DFT results

When the gas-phase dissociative electron attachment e⁻ + Nb(NtBu)Br3 → Nb(NtBu)Br2⁻ + Br is calculated with ωB97M-V//ωB97X-D3(BJ) (remark: not checked against measurements), the thermochemical threshold energy at 0 K is 1.90 eV.

When the reaction RuCpEt(CO)2 → Ru(C5H5)(CO)2* + Et* (RuCpEt(CO)2 = dicarbonyl(cyclopentadienyl)(ethyl)ruthenium) on hydroxylated monoclinic ZrO2(-111), with 4.5 bridging OH per nm² (1.33 nm² cell, gas at 10 Pa) is calculated with transition-state theory on HSE06-D3(BJ)//r2SCAN+rVV10 (remark: r2SCAN+rVV10 missed its lab check on sticking probabilities; a higher saddle may lie on the way; a lower path may exist; the product can fall back, so it assumes a further step that takes 1 s; the saddle covers only part of the step; with estimated vibrations), the log10 of the net rate per site in s⁻¹, ignoring competing reactions (150 °C) is -14.5, the log10 of the net rate per site in s⁻¹, ignoring competing reactions (250 °C) is -14.4, the log10 of the net rate per site in s⁻¹, ignoring competing reactions (350 °C) is -14.4 and the log10 of the net rate per site in s⁻¹, ignoring competing reactions (450 °C) is -14.4.